Relaxed structures from a DFT study of these cases, among others:
- the reaction 1/2 H2(g) → H(surface) on a rearranged form of bare β-Si3N4(0001), after adsorbing 2.7 H per nm²
- the reaction H(g) → H(surface) on a rearranged form of bare β-Si3N4(0001), after adsorbing 2.7 H per nm²
- the removal of one surface atom as NH3(g) on a rearranged form of bare β-Si3N4(0001), after adsorbing 2.7 H per nm²
- the reaction 1/2 H2(g) → H(surface) on a rearranged form of bare β-Si3N4(0001), after adsorbing 4.0 H per nm²
- the reaction H(g) → H(surface) on a rearranged form of bare β-Si3N4(0001), after adsorbing 4.0 H per nm²
- the removal of one surface atom as NH3(g) on a rearranged form of bare β-Si3N4(0001), after adsorbing 4.0 H per nm²
- the reaction 1/2 H2(g) → H(surface) on a rearranged form of bare β-Si3N4(0001), after adsorbing 5.3 H per nm²
- the reaction H(g) → H(surface) on a rearranged form of bare β-Si3N4(0001), after adsorbing 5.3 H per nm²

They can include metastable forms and reference structures, such as a clean host or a free molecule. Learned potentials proposed many of the starting structures, and made any amorphous part.

The surface at one coverage (H22N60Si45), relaxed in r2SCAN+rVV10 with the first 60 atoms held:
127
Lattice="13.1581 0 0 -6.5791 11.3953 0 0 0 27" pbc="T T F"
H 10.907 0.976 2
H 6.859 1.361 2
H 1.971 1.461 2
H 4.328 4.775 2
H 0.28 5.159 2
H 8.55 5.26 2
H -2.251 8.573 2
H 6.859 8.958 2
H 1.971 9.058 2
H 4.546 1.866 2.36
H -0.657 2.727 2.36
H 9.269 3.005 2.359
H -2.033 5.664 2.36
H 5.922 6.525 2.36
H 2.689 6.803 2.359
H 4.546 9.463 2.36
H -0.657 10.323 2.36
H -3.89 10.602 2.359
N 8.772 0 3.197
Si 10.487 0.212 3.197
Si 7.731 1.379 3.197
Si 1.52 2.207 3.197
N -0.203 2.392 3.197
N 4.609 2.426 3.197
N 8.752 2.779 3.197
N 2.193 3.798 3.197
Si 3.908 4.011 3.197
Si 1.152 5.177 3.197
Si 8.099 6.006 3.197
N -1.97 6.225 3.197
N 6.376 6.191 3.197
N 2.173 6.577 3.197
N -4.386 7.597 3.197
Si -2.672 7.809 3.197
Si 7.731 8.975 3.197
Si 1.52 9.804 3.197
N -0.203 9.989 3.197
N 4.609 10.023 3.197
N -4.406 10.375 3.197
N 4.386 0 4.649
N 10.985 1.02 4.649
N 1.97 1.372 4.649
N 6.783 1.406 4.649
Si 5.059 1.591 4.649
Si -1.152 2.42 4.649
Si 9.251 3.586 4.649
N -2.193 3.799 4.649
N 4.406 4.818 4.649
N 0.203 5.205 4.649
N 8.549 5.171 4.649
Si -1.52 5.389 4.649
Si 5.427 6.218 4.649
Si 2.672 7.384 4.649
N 4.386 7.597 4.649
N -2.173 8.617 4.649
N 1.97 8.969 4.649
N 6.782 9.003 4.649
Si 5.059 9.188 4.649
Si -1.152 10.017 4.649
Si -3.908 11.183 4.649
Si 10.479 0.21 6.065
Si 7.799 1.323 6.091
Si 1.448 2.172 6.117
N 4.716 2.446 6.139
N -0.247 2.486 6.105
N 8.777 2.769 6.096
N 2.228 3.707 6.087
Si 3.915 4.003 6.066
Si 1.228 5.108 6.065
Si 8.024 5.972 6.119
N -1.841 6.253 6.148
N 6.332 6.279 6.104
N 2.186 6.569 6.099
N 8.809 7.502 6.089
Si -2.675 7.807 6.066
Si 7.805 8.912 6.087
Si 1.446 9.781 6.111
N 4.716 10.049 6.141
N -0.249 10.069 6.104
N -4.378 10.359 6.092
N 2.222 11.308 6.087
N 10.734 1.321 7.326
N 4.176 5.111 7.317
N -2.418 8.918 7.329
N 1.625 1.198 7.507
N 8.203 5.006 7.518
N 1.629 8.812 7.514
N 6.968 1.125 7.602
Si 5.317 1.717 7.632
Si -1.208 2.543 7.555
Si 9.256 3.637 7.584
N 0.415 4.917 7.625
Si -1.256 5.512 7.638
Si 5.378 6.33 7.565
Si 2.704 7.466 7.566
N 6.977 8.726 7.6
Si 5.33 9.311 7.623
Si -1.207 10.153 7.554
Si -3.895 11.227 7.579
N 4.4 0.198 7.795
N -2.169 3.999 7.799
N 4.41 7.796 7.792
Si 0.448 0.399 8.601
Si 6.997 4.191 8.601
Si 0.434 7.998 8.587
N 5.509 3.065 8.707
N -1.055 6.853 8.725
N 5.519 10.654 8.713
Si 11.048 0.614 8.847
Si 1.674 5.186 8.834
Si -2.112 8.213 8.849
Si 4.407 4.399 8.885
N -0.648 1.707 9.021
N 8.325 3.066 8.964
N 5.921 5.503 9.034
N 1.755 6.879 8.964
N -0.645 9.304 9.022
N -4.824 10.66 8.964
Si 7.954 1.383 9.099
Si 7.958 8.978 9.097
N 9.457 0.503 9.502
N 2.842 4.274 9.498
N -3.699 8.096 9.504
H 7.067 1.031 10.219
H 7.069 8.63 10.217
H -3.861 7.472 10.287
H 2.721 11.285 10.294

The surface at one coverage (H24N60Si45), relaxed in r2SCAN+rVV10 with the first 60 atoms held:
129
Lattice="13.1581 0 0 -6.5791 11.3953 0 0 0 27" pbc="T T F"
H 10.907 0.976 2
H 6.859 1.361 2
H 1.971 1.461 2
H 4.328 4.775 2
H 0.28 5.159 2
H 8.55 5.26 2
H -2.251 8.573 2
H 6.859 8.958 2
H 1.971 9.058 2
H 4.546 1.866 2.36
H -0.657 2.727 2.36
H 9.269 3.005 2.359
H -2.033 5.664 2.36
H 5.922 6.525 2.36
H 2.689 6.803 2.359
H 4.546 9.463 2.36
H -0.657 10.323 2.36
H -3.89 10.602 2.359
N 8.772 0 3.197
Si 10.487 0.212 3.197
Si 7.731 1.379 3.197
Si 1.52 2.207 3.197
N -0.203 2.392 3.197
N 4.609 2.426 3.197
N 8.752 2.779 3.197
N 2.193 3.798 3.197
Si 3.908 4.011 3.197
Si 1.152 5.177 3.197
Si 8.099 6.006 3.197
N -1.97 6.225 3.197
N 6.376 6.191 3.197
N 2.173 6.577 3.197
N -4.386 7.597 3.197
Si -2.672 7.809 3.197
Si 7.731 8.975 3.197
Si 1.52 9.804 3.197
N -0.203 9.989 3.197
N 4.609 10.023 3.197
N -4.406 10.375 3.197
N 4.386 0 4.649
N 10.985 1.02 4.649
N 1.97 1.372 4.649
N 6.783 1.406 4.649
Si 5.059 1.591 4.649
Si -1.152 2.42 4.649
Si 9.251 3.586 4.649
N -2.193 3.799 4.649
N 4.406 4.818 4.649
N 0.203 5.205 4.649
N 8.549 5.171 4.649
Si -1.52 5.389 4.649
Si 5.427 6.218 4.649
Si 2.672 7.384 4.649
N 4.386 7.597 4.649
N -2.173 8.617 4.649
N 1.97 8.969 4.649
N 6.782 9.003 4.649
Si 5.059 9.188 4.649
Si -1.152 10.017 4.649
Si -3.908 11.183 4.649
Si 10.48 0.211 6.065
Si 7.801 1.317 6.087
Si 1.449 2.174 6.116
N -0.247 2.475 6.104
N 4.718 2.453 6.141
N 8.775 2.765 6.093
N 2.224 3.707 6.091
Si 3.901 4.009 6.065
Si 1.222 5.115 6.087
Si 8.028 5.973 6.116
N -1.862 6.251 6.141
N 6.332 6.273 6.104
N 2.196 6.563 6.093
N 8.803 7.505 6.091
Si -2.678 7.808 6.065
Si 7.801 8.914 6.087
Si 1.449 9.771 6.116
N 4.717 10.05 6.141
N -0.247 10.072 6.104
N -4.383 10.361 6.093
N 2.224 11.303 6.091
N 10.735 1.326 7.327
N 4.156 5.124 7.327
N -2.424 8.923 7.327
N 1.632 1.202 7.513
N 8.211 5 7.513
N 1.632 8.799 7.513
N 6.971 1.127 7.601
Si 5.32 1.712 7.622
Si -1.203 2.551 7.553
Si 9.265 3.628 7.577
N 0.392 4.925 7.601
Si -1.259 5.51 7.622
Si 5.376 6.35 7.553
Si 2.686 7.426 7.577
N 6.971 8.723 7.601
Si 5.32 9.309 7.622
Si -1.203 10.148 7.553
Si -3.893 11.224 7.577
N 4.402 0.198 7.796
N -2.177 3.996 7.796
N 4.402 7.795 7.796
Si 0.444 0.395 8.593
Si 7.023 4.193 8.593
Si 0.444 7.992 8.593
N 5.516 3.058 8.711
N -1.063 6.856 8.711
N 5.516 10.655 8.711
Si 11.048 0.617 8.845
Si 4.469 4.415 8.845
Si -2.11 8.214 8.845
N -0.644 1.707 9.021
N 8.332 3.062 8.962
N 5.935 5.505 9.021
N 1.753 6.86 8.962
N -0.644 9.304 9.021
N -4.826 10.659 8.962
Si 7.956 1.379 9.095
Si 1.377 5.177 9.095
Si 7.956 8.976 9.095
N 9.458 0.503 9.503
N 2.879 4.301 9.503
N -3.7 8.1 9.503
H 7.067 1.033 10.217
H 0.488 4.831 10.217
H 7.067 8.63 10.217
H 2.719 3.671 10.281
H -3.86 7.469 10.281
H 2.719 11.268 10.281

The surface at one coverage (H26N60Si45), relaxed in r2SCAN+rVV10 with the first 60 atoms held:
131
Lattice="13.1581 0 0 -6.5791 11.3953 0 0 0 27" pbc="T T F"
H 10.907 0.976 2
H 6.859 1.361 2
H 1.971 1.461 2
H 4.328 4.775 2
H 0.28 5.159 2
H 8.55 5.26 2
H -2.251 8.573 2
H 6.859 8.958 2
H 1.971 9.058 2
H 4.546 1.866 2.36
H -0.657 2.727 2.36
H 9.269 3.005 2.359
H -2.033 5.664 2.36
H 5.922 6.525 2.36
H 2.689 6.803 2.359
H 4.546 9.463 2.36
H -0.657 10.323 2.36
H -3.89 10.602 2.359
N 8.772 0 3.197
Si 10.487 0.212 3.197
Si 7.731 1.379 3.197
Si 1.52 2.207 3.197
N -0.203 2.392 3.197
N 4.609 2.426 3.197
N 8.752 2.779 3.197
N 2.193 3.798 3.197
Si 3.908 4.011 3.197
Si 1.152 5.177 3.197
Si 8.099 6.006 3.197
N -1.97 6.225 3.197
N 6.376 6.191 3.197
N 2.173 6.577 3.197
N -4.386 7.597 3.197
Si -2.672 7.809 3.197
Si 7.731 8.975 3.197
Si 1.52 9.804 3.197
N -0.203 9.989 3.197
N 4.609 10.023 3.197
N -4.406 10.375 3.197
N 4.386 0 4.649
N 10.985 1.02 4.649
N 1.97 1.372 4.649
N 6.783 1.406 4.649
Si 5.059 1.591 4.649
Si -1.152 2.42 4.649
Si 9.251 3.586 4.649
N -2.193 3.799 4.649
N 4.406 4.818 4.649
N 0.203 5.205 4.649
N 8.549 5.171 4.649
Si -1.52 5.389 4.649
Si 5.427 6.218 4.649
Si 2.672 7.384 4.649
N 4.386 7.597 4.649
N -2.173 8.617 4.649
N 1.97 8.969 4.649
N 6.782 9.003 4.649
Si 5.059 9.188 4.649
Si -1.152 10.017 4.649
Si -3.908 11.183 4.649
Si 3.859 4.009 6.044
N -4.339 7.547 5.986
Si 10.471 0.22 6.112
Si 7.764 1.359 6.121
Si 1.447 2.167 6.111
N -0.262 2.435 6.117
N 4.592 2.433 6.097
N 8.75 2.816 6.13
N 2.191 3.714 6.076
Si 1.21 5.124 6.094
Si 8.086 6.026 6.09
N -1.849 6.236 6.147
N 6.367 6.227 6.1
N 2.23 6.546 6.1
Si -2.665 7.787 6.052
Si 7.81 8.912 6.062
Si 1.456 9.784 6.122
N -0.244 10.066 6.107
N -4.388 10.347 6.069
N 2.195 11.341 6.13
N 4.707 10.042 6.151
N 4.225 5.01 7.35
N -2.426 8.866 7.332
N 1.696 1.185 7.485
N 6.791 1.298 7.53
N 10.719 1.263 7.458
Si 5.09 1.642 7.532
N 8.561 5.297 7.548
Si 5.39 6.273 7.535
N 1.647 8.795 7.508
Si -1.211 10.084 7.54
Si -3.895 11.165 7.537
Si -1.202 2.512 7.58
Si 9.243 3.693 7.578
N 0.405 4.924 7.613
Si -1.255 5.483 7.641
Si 2.708 7.43 7.579
N 7.013 8.681 7.587
Si 5.362 9.281 7.613
N 4.365 0.096 7.727
N -2.168 3.953 7.828
N 4.439 7.751 7.779
Si 0.531 0.388 8.566
Si 0.461 7.975 8.595
N -1.05 6.827 8.732
N 5.635 10.625 8.686
N 5.259 2.716 8.907
Si 4.578 4.291 8.862
Si -2.098 8.178 8.856
N -4.776 10.634 8.947
Si 11.231 0.592 8.963
N -0.518 1.705 9.004
Si 6.957 2.16 9.023
N 8.189 3.332 8.972
Si 7.678 5.034 9.024
N 5.998 5.442 8.977
N 1.779 6.857 8.96
N -0.639 9.278 9.012
Si 1.438 5.165 9.101
Si -5.175 8.964 9.088
N 2.957 4.322 9.517
N -3.678 8.104 9.531
N 10.066 0.428 10.157
H 7.085 1.288 10.209
H 0.553 4.809 10.223
H 8.297 5.666 10.207
H 7.086 8.613 10.202
H 2.776 3.676 10.279
H -3.839 7.495 10.325
H 9.394 1.145 10.375
H 3.563 11.127 10.88

The surface at one coverage (H32N60Si45), relaxed in r2SCAN+rVV10 with the first 60 atoms held:
137
Lattice="13.1581 0 0 -6.5791 11.3953 0 0 0 27" pbc="T T F"
H 10.907 0.976 2
H 6.859 1.361 2
H 1.971 1.461 2
H 4.328 4.775 2
H 0.28 5.159 2
H 8.55 5.26 2
H -2.251 8.573 2
H 6.859 8.958 2
H 1.971 9.058 2
H 4.546 1.866 2.36
H -0.657 2.727 2.36
H 9.269 3.005 2.359
H -2.033 5.664 2.36
H 5.922 6.525 2.36
H 2.689 6.803 2.359
H 4.546 9.463 2.36
H -0.657 10.323 2.36
H -3.89 10.602 2.359
N 8.772 0 3.197
Si 10.487 0.212 3.197
Si 7.731 1.379 3.197
Si 1.52 2.207 3.197
N -0.203 2.392 3.197
N 4.609 2.426 3.197
N 8.752 2.779 3.197
N 2.193 3.798 3.197
Si 3.908 4.011 3.197
Si 1.152 5.177 3.197
Si 8.099 6.006 3.197
N -1.97 6.225 3.197
N 6.376 6.191 3.197
N 2.173 6.577 3.197
N -4.386 7.597 3.197
Si -2.672 7.809 3.197
Si 7.731 8.975 3.197
Si 1.52 9.804 3.197
N -0.203 9.989 3.197
N 4.609 10.023 3.197
N -4.406 10.375 3.197
N 4.386 0 4.649
N 10.985 1.02 4.649
N 1.97 1.372 4.649
N 6.783 1.406 4.649
Si 5.059 1.591 4.649
Si -1.152 2.42 4.649
Si 9.251 3.586 4.649
N -2.193 3.799 4.649
N 4.406 4.818 4.649
N 0.203 5.205 4.649
N 8.549 5.171 4.649
Si -1.52 5.389 4.649
Si 5.427 6.218 4.649
Si 2.672 7.384 4.649
N 4.386 7.597 4.649
N -2.173 8.617 4.649
N 1.97 8.969 4.649
N 6.782 9.003 4.649
Si 5.059 9.188 4.649
Si -1.152 10.017 4.649
Si -3.908 11.183 4.649
Si 10.492 0.187 6.063
Si 7.742 1.388 6.095
Si 1.49 2.217 6.061
N -0.233 2.377 6.109
N 4.621 2.414 6.106
N 8.75 2.796 6.101
N 2.183 3.8 6.12
Si 3.909 4 6.095
Si 1.154 5.196 6.104
Si 8.087 6.014 6.094
N -1.952 6.218 6.105
N 6.36 6.18 6.1
N 2.173 6.597 6.106
N -4.387 7.602 6.109
Si -2.67 7.799 6.096
Si 7.734 8.989 6.104
Si 1.505 9.799 6.103
N -0.22 9.991 6.105
N 4.625 10.007 6.1
N -4.402 10.402 6.111
N 2.193 11.388 6.121
N 10.907 1.043 7.518
N 2.015 1.419 7.521
N 6.802 1.388 7.544
N 4.375 4.812 7.541
N 8.553 5.198 7.537
N -2.195 8.622 7.537
N 6.802 9.004 7.549
Si 5.084 1.591 7.57
Si -1.169 2.398 7.628
Si 9.243 3.614 7.562
N 10.958 3.805 7.645
N 0.22 5.191 7.56
Si -1.506 5.384 7.572
Si 5.414 6.207 7.564
Si 2.68 7.405 7.568
N 4.391 7.592 7.633
N 1.966 8.986 7.557
Si 5.08 9.199 7.621
Si -1.161 10.004 7.569
Si -3.912 11.206 7.577
N 4.388 0.005 7.682
Si 1.341 2.393 8.74
Si 3.819 11.384 8.745
Si 7.712 1.377 9.018
N -0.24 2.362 9.023
N 4.613 2.486 8.959
N 8.71 2.759 8.956
Si 3.901 4.039 9.015
Si 8.131 6.017 9.008
N 6.423 6.176 8.954
N -1.979 6.287 8.956
N 2.157 6.533 8.958
Si -2.685 7.848 9.01
Si 7.694 8.979 9.032
N -0.147 9.986 8.956
N 4.571 9.995 9.003
N -4.463 10.39 8.983
Si 1.104 5.189 9.055
Si 1.55 9.764 9.055
N 8.778 0.008 9.217
N 2.175 3.782 9.204
N -4.388 7.621 9.159
H 4.607 1.941 9.812
H 9.255 2.974 9.782
H -2.038 5.722 9.794
H 5.984 6.602 9.762
H 2.659 6.795 9.797
H -0.616 10.287 9.8
H -3.853 10.521 9.782
H 6.802 1.371 10.184
H 4.337 4.819 10.189
H 0.223 5.237 10.231
H 8.584 5.218 10.169
H -2.206 8.641 10.166
H 1.937 8.973 10.231
H 6.788 8.988 10.193

The surface at one coverage (H36N60Si45), relaxed in r2SCAN+rVV10 with the first 60 atoms held:
141
Lattice="13.1581 0 0 -6.5791 11.3953 0 0 0 27" pbc="T T F"
H 10.907 0.976 2
H 6.859 1.361 2
H 1.971 1.461 2
H 4.328 4.775 2
H 0.28 5.159 2
H 8.55 5.26 2
H -2.251 8.573 2
H 6.859 8.958 2
H 1.971 9.058 2
H 4.546 1.866 2.36
H -0.657 2.727 2.36
H 9.269 3.005 2.359
H -2.033 5.664 2.36
H 5.922 6.525 2.36
H 2.689 6.803 2.359
H 4.546 9.463 2.36
H -0.657 10.323 2.36
H -3.89 10.602 2.359
N 8.772 0 3.197
Si 10.487 0.212 3.197
Si 7.731 1.379 3.197
Si 1.52 2.207 3.197
N -0.203 2.392 3.197
N 4.609 2.426 3.197
N 8.752 2.779 3.197
N 2.193 3.798 3.197
Si 3.908 4.011 3.197
Si 1.152 5.177 3.197
Si 8.099 6.006 3.197
N -1.97 6.225 3.197
N 6.376 6.191 3.197
N 2.173 6.577 3.197
N -4.386 7.597 3.197
Si -2.672 7.809 3.197
Si 7.731 8.975 3.197
Si 1.52 9.804 3.197
N -0.203 9.989 3.197
N 4.609 10.023 3.197
N -4.406 10.375 3.197
N 4.386 0 4.649
N 10.985 1.02 4.649
N 1.97 1.372 4.649
N 6.783 1.406 4.649
Si 5.059 1.591 4.649
Si -1.152 2.42 4.649
Si 9.251 3.586 4.649
N -2.193 3.799 4.649
N 4.406 4.818 4.649
N 0.203 5.205 4.649
N 8.549 5.171 4.649
Si -1.52 5.389 4.649
Si 5.427 6.218 4.649
Si 2.672 7.384 4.649
N 4.386 7.597 4.649
N -2.173 8.617 4.649
N 1.97 8.969 4.649
N 6.782 9.003 4.649
Si 5.059 9.188 4.649
Si -1.152 10.017 4.649
Si -3.908 11.183 4.649
N 8.772 0 6.11
Si 10.488 0.202 6.094
Si 7.739 1.385 6.094
Si 1.51 2.211 6.094
N -0.218 2.392 6.104
N 4.617 2.413 6.104
N 8.76 2.792 6.104
N 2.193 3.798 6.11
Si 3.909 4 6.094
Si 1.16 5.184 6.094
Si 8.088 6.01 6.094
N -1.962 6.212 6.104
N 6.361 6.19 6.104
N 2.181 6.59 6.104
N -4.386 7.597 6.11
Si -2.67 7.799 6.094
Si 7.739 8.982 6.094
Si 1.51 9.808 6.094
N -0.218 9.989 6.104
N 4.617 10.01 6.104
N -4.399 10.388 6.104
N 10.962 1.022 7.533
N 1.983 1.391 7.534
N 6.792 1.385 7.533
N 4.383 4.821 7.533
N 0.213 5.184 7.533
N 8.563 5.189 7.534
N -2.196 8.619 7.534
N 1.983 8.988 7.534
N 6.792 8.982 7.533
Si 5.077 1.591 7.569
Si -1.161 2.405 7.568
Si 9.242 3.601 7.569
Si -1.502 5.389 7.569
Si 5.418 6.204 7.569
Si 2.663 7.399 7.569
Si 5.077 9.188 7.569
Si -1.161 10.002 7.568
Si -3.916 11.198 7.569
N 4.386 0 7.682
N -2.193 3.798 7.682
N 4.386 7.597 7.683
Si 10.475 0.254 9.008
Si 7.701 1.347 9.007
Si 1.562 2.197 9.008
N -0.144 2.362 8.953
N 4.607 2.493 8.953
N 8.696 2.743 8.953
Si 3.896 4.053 9.008
Si 1.122 5.146 9.007
Si 8.141 5.995 9.007
N 6.435 6.16 8.953
N -1.972 6.292 8.953
N 2.117 6.541 8.953
Si -2.683 7.851 9.008
Si 7.701 8.944 9.007
Si 1.562 9.793 9.008
N -0.144 9.958 8.953
N 4.607 10.09 8.953
N -4.462 10.34 8.953
N 8.772 0 9.158
N 2.193 3.798 9.158
N -4.386 7.597 9.158
H 4.572 1.942 9.8
H -0.602 2.678 9.798
H 9.194 2.985 9.799
H -2.007 5.741 9.8
H 5.978 6.478 9.797
H 2.618 6.781 9.799
H 4.571 9.539 9.8
H -0.602 10.274 9.798
H -3.963 10.581 9.799
H 10.945 1.04 10.171
H 2.008 1.397 10.171
H 6.784 1.361 10.17
H 4.366 4.839 10.171
H 0.205 5.159 10.17
H 8.588 5.195 10.17
H -2.213 8.637 10.171
H 2.008 8.993 10.171
H 6.784 8.958 10.17

The surface at one coverage (H46N60Si45), relaxed in r2SCAN+rVV10 with the first 60 atoms held:
151
Lattice="13.1581 0 0 -6.5791 11.3953 0 0 0 27" pbc="T T F"
H 10.907 0.976 2
H 6.859 1.361 2
H 1.971 1.461 2
H 4.328 4.775 2
H 0.28 5.159 2
H 8.55 5.26 2
H -2.251 8.573 2
H 6.859 8.958 2
H 1.971 9.058 2
H 4.546 1.866 2.36
H -0.657 2.727 2.36
H 9.269 3.005 2.359
H -2.033 5.664 2.36
H 5.922 6.525 2.36
H 2.689 6.803 2.359
H 4.546 9.463 2.36
H -0.657 10.323 2.36
H -3.89 10.602 2.359
N 8.772 0 3.197
Si 10.487 0.212 3.197
Si 7.731 1.379 3.197
Si 1.52 2.207 3.197
N -0.203 2.392 3.197
N 4.609 2.426 3.197
N 8.752 2.779 3.197
N 2.193 3.798 3.197
Si 3.908 4.011 3.197
Si 1.152 5.177 3.197
Si 8.099 6.006 3.197
N -1.97 6.225 3.197
N 6.376 6.191 3.197
N 2.173 6.577 3.197
N -4.386 7.597 3.197
Si -2.672 7.809 3.197
Si 7.731 8.975 3.197
Si 1.52 9.804 3.197
N -0.203 9.989 3.197
N 4.609 10.023 3.197
N -4.406 10.375 3.197
N 4.386 0 4.649
N 10.985 1.02 4.649
N 1.97 1.372 4.649
N 6.783 1.406 4.649
Si 5.059 1.591 4.649
Si -1.152 2.42 4.649
Si 9.251 3.586 4.649
N -2.193 3.799 4.649
N 4.406 4.818 4.649
N 0.203 5.205 4.649
N 8.549 5.171 4.649
Si -1.52 5.389 4.649
Si 5.427 6.218 4.649
Si 2.672 7.384 4.649
N 4.386 7.597 4.649
N -2.173 8.617 4.649
N 1.97 8.969 4.649
N 6.782 9.003 4.649
Si 5.059 9.188 4.649
Si -1.152 10.017 4.649
Si -3.908 11.183 4.649
N 8.775 -0.001 6.119
Si 10.494 0.204 6.099
Si 7.741 1.385 6.096
Si 1.504 2.22 6.09
N -0.221 2.392 6.106
N 4.632 2.41 6.105
N 8.771 2.78 6.101
N 2.195 3.804 6.14
Si 3.912 3.986 6.086
Si 1.163 5.192 6.087
Si 8.089 6.012 6.092
N -1.946 6.218 6.102
N 6.366 6.206 6.107
N 2.173 6.602 6.104
N -4.378 7.593 6.142
Si -2.662 7.799 6.105
Si 7.739 8.975 6.105
Si 1.511 9.807 6.096
N -0.216 9.989 6.103
N 4.625 10.013 6.107
N -4.401 10.379 6.1
N 10.983 1.016 7.544
N 2.033 1.366 7.459
N 6.801 1.417 7.545
N 4.396 4.876 7.453
N 8.593 5.142 7.471
N 0.22 5.191 7.526
N 1.972 8.986 7.54
Si 5.079 1.573 7.571
Si -1.146 2.405 7.586
Si 9.273 3.576 7.563
Si -1.49 5.388 7.561
Si 5.411 6.244 7.558
Si 2.654 7.404 7.574
N -2.182 8.613 7.555
N 6.801 8.976 7.557
Si 5.085 9.2 7.578
Si -1.145 9.999 7.575
Si -3.903 11.187 7.555
N -2.167 3.797 7.691
N 4.378 7.622 7.693
N -2.182 11.38 7.682
H 2.307 1.998 8.204
H 3.705 4.816 8.194
H 8.954 5.792 8.163
H 2.105 3.92 8.887
N -2.036 6.259 8.94
Si 10.484 0.251 9.021
Si 7.72 1.361 9.018
N -0.223 2.377 9.038
N 4.59 2.405 8.992
N 8.727 2.755 8.973
H 4.848 3.386 8.985
Si 1.177 5.073 8.961
H 7.013 5.402 8.956
N 6.291 6.119 9.043
N 2.118 6.511 8.955
Si 1.569 9.803 9.013
N -0.131 9.987 8.956
N 4.615 10.093 8.963
N -4.477 10.4 8.965
H 0.412 1.588 9.107
Si -2.621 7.867 9.054
Si 7.693 9 9.053
N 8.782 0.007 9.155
N -4.316 7.761 9.351
H -2.185 5.651 9.736
H 9.348 2.884 9.765
H 2.654 6.71 9.791
H 8.486 6.912 9.766
H 4.564 9.526 9.8
H -0.582 10.37 9.778
H -3.876 10.546 9.769
H 10.935 1.013 10.202
H 6.824 1.38 10.192
H -1.996 8.604 10.174
H 2.021 8.995 10.168
H 6.742 9.008 10.181
N 0.273 4.774 10.384
Si 4.066 1.797 10.511
Si -0.485 3.222 10.514
H 2.579 1.809 10.634
Si 5.52 6.169 10.581
H 4.48 0.381 10.705
H -1.928 3.472 10.811
H 4.486 5.104 10.767
H 4.808 7.458 10.773
H -0.115 5.561 10.884
H 0.065 2.391 11.611
H 4.626 2.615 11.612
H 6.54 6.004 11.646
